InGa6P5As2 in R3m, neutral vacancy on the Ga sublattice (V_Ga) (site 1 of 6), pure-element reservoirs, 42-atom supercell
functional: r²SCAN+D3(BJ)
energy of formation: 4.75 eV

Fe3Ir13 in Amm2, neutral Fe-on-Ir antisite (Fe_Ir) (site 3 of 7), 32-atom supercell, Ir-rich conditions
functional: HSE06
remark: doubtful: it includes the strain energy of another functional's geometry
energy of formation: -0.05 eV

CaCoGa6 in P4/mmm, neutral vacancy on the Ca sublattice (V_Ca), pure-element reservoirs, 32-atom supercell
functional: PBEsol
energy of formation: 2.66 eV

TiCuAl5 in R3m, neutral Cu-on-Al antisite (Cu_Al) (site 1 of 5), pure-element reservoirs, 28-atom supercell
functional: r²SCAN
energy of formation: -0.03 eV